| Compound | Space group | System | Functional | Remark | net magnetic moment μ [μB/atom] | experimental value |
|---|---|---|---|---|---|---|
| tetragonal Pd5Fe4 | I4/mmm, #139 | - | PBEsol | - | 1.5 | - |
| rhombohedral CuRuCaSrO6 | R3, #146 | - | HSE06 | doubtful | 0.1 | - |
| tetragonal USiS | P4/nmm, #129 | (100) slab, t_film = 3.7 Å | r2SCAN+SOC | - | 0.8 | - |
| tetragonal Co2B (dicobalt boride) | I4/mcm, #140 | (100) slab, t_film = 4.9 Å | PBEsol | - | 0.7 | - |
| monoclinic VZrS4 | Pc, #7 | (010) slab, t_film = 12.0 Å | r2SCAN | - | 0.2 | - |
| VNbO4 | Pbcn | (010) surface, 11.5 Å film | WC | - | 0.3 | - |
| cubic Au2MnMg | Fm-3m, #225 | (110) slab, t_film = 6.8 Å | r2SCAN+rVV10 | - | 1.1 | - |
| tetragonal Co3Fe5 | I4/mmm, #139 | (100) slab, t_film = 5.9 Å | HISS | doubtful: the cells may be in different spin or electronic states, so their differences needn't come from the stated change | 2.6 | - |
| rhombohedral CoO8Cl2 | R-3, #148 | 2D sheet, 2-layer stack | HSE06 | - | 0.3 | - |
| hexagonal Rh3Cr | P63/mmc, #194 | (0001) slab, t_film = 4.2 Å | mBEEF | doubtful | 0.4 | - |
| monoclinic Zn5Mn2 | C2/c, #15 | (110) slab, t_film = 8.6 Å | r2SCAN+rVV10 | not the ground state | 1.1 | - |
| orthorhombic Fe3N2 | Pnma, #62 | (100) slab, t_film = 8.5 Å | HISS | - | 1.6 | - |
| GdRuSi | P4/nmm | - | r2SCAN+SOC | - | 2.5 | saturation moment per atom = 2.3 μB (CeFeSi type, 4 K, approximate, field-oriented free powder, magnetometry) |
| CoPt4Pd | P4/mmm | (110) surface, 3.8 Å film | PBEsol | - | 0.5 | - |
| monoclinic Cr2Ag2SiS6 | C2/m, #12 | (010) slab, t_film = 5.1 Å | PBEsol | not the ground state | 0.5 | - |
| tetragonal Ga3NbTi4 | I4/mcm, #140 | (100) slab, t_film = 10.1 Å | PBEsol | - | 0.2 | - |
| tetragonal Pd8Mn | I4/mmm, #139 | - | HSE06 | - | 0.8 | - |
| eta-manganese(II) nitride | - | - | HSE06 | not the ground state | 2.3 | - |
| A15 iron | - | (001) slab, t_film = 5.0 Å | PBEsol | - | 2.5 | - |
| cubic AlCo2Si | Fm-3m, #225 | - | BEEF-vdW | - | 0.3 | - |
| monoclinic Sn2FeLiO6 | C2/c, #15 | (001) slab, t_film = 11.0 Å | r2SCAN | not the ground state | 0.5 | - |
| orthorhombic Fe4ZrSiGe | Cmmm, #65 | - | HSE06 | - | 1.6 | - |
| tetragonal ZnRh3Cr2 | P4/mmm, #123 | (101) slab, t_film = 8.5 Å | r2SCAN | - | 1.1 | - |
| rhombohedral CuNi3 | R-3m, #166 | (11-20) slab, t_film = 6.2 Å | BEEF-vdW | - | 0.5 | - |
| monoclinic V5MnB8 | C2, #5 | - | PBEsol | - | 0.1 | - |
| tetragonal CuPtCo | P4mm, #99 | (110) slab, t_film = 3.8 Å | HSE06 | - | 0.8 | - |
| monoclinic VRb2Se5 | C2, #5 | - | PBEsol | not the ground state | 0.1 | - |
| Fe2Pd8Ag | C2/m | (100) surface, 13.2 Å film | HSE06 | - | 0.9 | - |
| RhWTi2 | - | (110)-oriented slab, thickness ≈ 9 Å, Cr substituted for the outermost Ti | r2SCAN | - | 0.5 | - |
| orthorhombic RhSr2BaO5 | Immm, #71 | (010) slab, t_film = 11.9 Å | r2SCAN | - | 0.1 | - |
| monoclinic Ag3Ni2PtO6 | C2/m, #12 | (010) slab, t_film = 4.5 Å | HSE06 | - | 0.2 | - |
| tetragonal AlNi7 | I4/mmm, #139 | (100) slab, t_film = 8.7 Å | GAM | - | 0.4 | - |